Formula	Symmetry	System	Method	Remark	Surface energy per unit area [J m-2]
intermetallic BaPdAl (1 0 0)	P2$_1$3, No. 198	-	r2SCAN	-	0.77
calcium palladium silicide Ca$_2$Pd$_6$Si	R$\bar{3}$m, No. 166	(10$\bar{1}$1) face	LDA	-	1.53
TiSeS (0001)	P$\bar{3}$m1, No. 164	-	r2SCAN+D4	-	0.14
chalcopyrite MgSiAs$_2$ (1 0 3)	I$\bar{4}$2d, No. 122	-	r2SCAN	-	0.86
PaOI3	Cmcm	(061) surface	r2SCAN+rVV10	-	0.14
intermetallic Zn$_4$In (1 1 2)	Cmcm, No. 63	-	r2SCAN	-	0.52
hafnium tungsten carbide HfW$_4$C$_5$	P6$_3$/mmc, No. 194	(10$\bar{1}$0) face	r2SCAN	-	3.30
Li$_3$Ta$_8$Os$_3$Ir$_5$Sn$_5$Ge$_3$ (1 0 2)	Pmm2, No. 25	-	r2SCAN	perhaps lowered by a distortion	2.25
palladium selenide Pd$_3$Se$_4$	Fd$\bar{3}$m, No. 227	(3 1 1) face	r2SCAN	-	0.63
L12 Pd$_3$Sn (2 1 1)	-	-	r2SCAN	-	1.48
barium tungsten oxide Ba$_4$WO$_7$	P2$_1$, No. 4	(1 0 $\bar{1}$) face	r2SCAN	-	0.66
strontium titanium oxide SrTi$_3$O$_7$	Cm, No. 8	(1 0 0) face	r2SCAN	-	0.83
SrHf2ZrN4	R-3m	(01-18) surface	r2SCAN	-	1.23
zirconium gallium silicide Zr$_2$GaSi$_3$	Amm2, No. 38	(1 1 1) face	r2SCAN	-	1.47
copper titanium oxide Cu$_3$TiO$_4$	P2/m, No. 10	(1 0 0) face	r2SCAN+U+rVV10	may be polar	0.90
tantalum niobium oxide TaNb$_2$O$_3$	P4/mmm, No. 123	(1 0 2) face	PBEsol	-	2.23